Calculated properties

Compound  Symmetry  System  Method  Remark  Result
4H-SiC  P63mc  Cr on C's site, 4H polytype, quasi-cubic (k) C site, neutral, 2 unpaired electrons, Cr relaxed off the site, like an interstitial beside a vacancy, 1e20 defects/cm³  PBEsol (partly with r2SCAN force constants) + T-matrix and Boltzmann transport  the same calculation in r2SCAN missed its lab check; leaves out scattering by the defect's spin or reorientation; from a small supercell, whose images affect the defect strongly  mean phonon-defect scattering rate τ⁻¹ at 2 THz from the force-constant perturbation VK alone 0.55 ns⁻¹; mean phonon-defect scattering rate τ⁻¹ at 3 THz from the force-constant perturbation VK alone 3.4 ns⁻¹; mean phonon-defect scattering rate τ⁻¹ at 4 THz from the force-constant perturbation VK alone 15 ns⁻¹; mean phonon-defect scattering rate τ⁻¹ at 6 THz from the force-constant perturbation VK alone 190 ns⁻¹; mean phonon-defect scattering rate τ⁻¹ at 8 THz from the force-constant perturbation VK alone 170 ns⁻¹; mean phonon-defect scattering rate τ⁻¹ at 12 THz from the force-constant perturbation VK alone 170 ns⁻¹
zinc-blende GaSb  F-43m  H on Sb's site, neutral, H relaxed off the site, like an interstitial beside a vacancy, 1e20 defects/cm³  PBEsol (partly with r2SCAN force constants) + T-matrix and Boltzmann transport  the same calculation in r2SCAN missed its lab check; from a small supercell, whose images affect the defect strongly; the host's gap nearly or wholly closes in this functional; rough, as an atom is too loosely held to be harmonic  mean phonon-defect scattering rate τ⁻¹ at 0.5 THz from the force-constant perturbation VK alone 9.2 ns⁻¹; mean phonon-defect scattering rate τ⁻¹ at 1 THz from the force-constant perturbation VK alone 34 ns⁻¹; mean phonon-defect scattering rate τ⁻¹ at 1.5 THz from the force-constant perturbation VK alone 84 ns⁻¹; mean phonon-defect scattering rate τ⁻¹ at 2 THz from the force-constant perturbation VK alone 100 ns⁻¹; mean phonon-defect scattering rate τ⁻¹ at 3 THz from the force-constant perturbation VK alone 140 ns⁻¹
ZB indium monoarsenide  -  Cd dopant on an In site (Cd_In), net charge -1 per defect, number density 1 x 10^20/cm^3, scattering by free charge carriers excluded  PBEsol (partly with r2SCAN force constants) + T-matrix and Boltzmann transport  the same calculation in r2SCAN missed its lab check on dopants that give free carriers; the defect's scattering is probably a little low; the host's gap nearly or wholly closes in this functional  mean phonon-defect scattering rate τ⁻¹ at 0.5 THz from the force-constant perturbation VK alone 0.020 ns⁻¹; mean phonon-defect scattering rate τ⁻¹ at 1 THz from the force-constant perturbation VK alone 1.5 ns⁻¹; mean phonon-defect scattering rate τ⁻¹ at 1.5 THz from the force-constant perturbation VK alone 21 ns⁻¹; mean phonon-defect scattering rate τ⁻¹ at 2 THz from the force-constant perturbation VK alone 23 ns⁻¹
IGZO (ZnInGaO₄)  R3m, rhombohedral  Ce dopant on an In site (Ce_In), ordered model, q = +1, n_def = 1×10²⁰ cm⁻³, without phonon-carrier scattering  PBEsol (partly with r2SCAN force constants) + T-matrix and Boltzmann transport  the same calculation in r2SCAN missed its lab check on dopants that give free carriers; the defect's scattering is probably a little low; the real, disordered material conducts heat much less well  mean phonon-defect scattering rate τ⁻¹ at 0.5 THz from the force-constant perturbation VK alone 0.011 ns⁻¹; mean phonon-defect scattering rate τ⁻¹ at 1 THz from the force-constant perturbation VK alone 0.16 ns⁻¹; mean phonon-defect scattering rate τ⁻¹ at 1.5 THz from the force-constant perturbation VK alone 0.84 ns⁻¹; mean phonon-defect scattering rate τ⁻¹ at 2 THz from the force-constant perturbation VK alone 2.4 ns⁻¹; mean phonon-defect scattering rate τ⁻¹ at 3 THz from the force-constant perturbation VK alone 20 ns⁻¹; mean phonon-defect scattering rate τ⁻¹ at 4 THz from the force-constant perturbation VK alone 40 ns⁻¹